DFT results

NaAl(CO3)(OH)2 in No. 74 | r2SCAN meta-GGA | αe: 2.84 | polaron binding energy E_pol (electron): 202 meV | electron polaron effective mass: 1.0 m0 | Fröhlich electron-phonon coupling parameter for holes: 10.8 | mean polar LO phonon energy: 68 meV